Q: What does RPBE give for ordered Mg0.5Cd0.5Ag (space group Fm-3m, cubic) (remark: not checked against measurements)?
A: The squared Drude plasma energy is 69.5 eV².

Task: estimate the GGA-PBEsol result for L12 TaRh3 (space group Pm-3m) (remark: not checked against measurements).
Answer: squared Drude plasma energy 31.5 eV²

Task: estimate the r²SCAN result for rocksalt TaC (space group Fm-3m, cubic) (remark: not checked against measurements).
Answer: squared Drude plasma energy 71.2 eV²

Task: estimate the RPBE result for scandium ruthenium carbide (ScRu3C) (space group Pm-3m, cubic) (remark: not checked against measurements).
Answer: squared Drude plasma energy 16.2 eV²